Computed values

1. monoclinic ordered Cd$_{0.5}$Zn$_{0.5}$P$_2$ in Pc: r²SCAN+rVV10 bulk modulus K 71 GPa
2. skutterudite Co$_2$Ge$_3$Te$_3$ in R$\bar{3}$: r²SCAN mean atomic volume 20.7 Å3/atom